DFT results

r2SCAN+rVV10 predicts that an I atom (bonded to Si of the surface) of reacted HfI4 (split into ClHfI3 (with Cl from the slab, with no bond to the surface) and I (on Si)) on Si(100)-(2×1) with the dangling bond of every dimer atom saturated by one Cl (adsorbate coverage of 0.85 per nm²) (remark: other products may be lower) has a distance from adsorbate I to the bonded surface Si atom of 2.45 Å and a height along the surface normal, measured from the adsorbate-free slab's topmost heavy atom of 0.4 Å. r2SCAN+rVV10 predicts that an I atom (bonded to Si, and to 2 Ru and Al of the surface; one of 2 alike) of intact adsorbed SiI4 on bare RuAl (110) substrate (adsorbate coverage of 1.00 per nm²) (remark: at best metastable, as a reacted form is lower) has a bond length d(I-Si) of 2.83 Å, a distance from adsorbate I to the bonded surface Ru atom of 2.75 Å, a distance from adsorbate I to the bonded surface Al atom of 2.84 Å and a height along the surface normal, measured from the adsorbate-free slab's topmost heavy atom of 2.3 Å. r2SCAN+rVV10 gives an I atom (in HI2Si; bonded to Si; one of 2 alike) of reacted SiH2I2 (split into HI2Si (on O) and H (on Si)) on dried non-crystalline SiO2 with strained, surface-exposed Si and free OH at an areal density of 1.4 nm⁻² (adsorbate coverage of 0.69 per nm²) (remark: one small patch, and a learned potential made the glass; the surface is metastable, as it has a lower form; other products may be lower) a bond length d(I-Si) of 2.45 Å and a height along the surface normal, measured from the adsorbate-free slab's topmost heavy atom of 2.5 Å.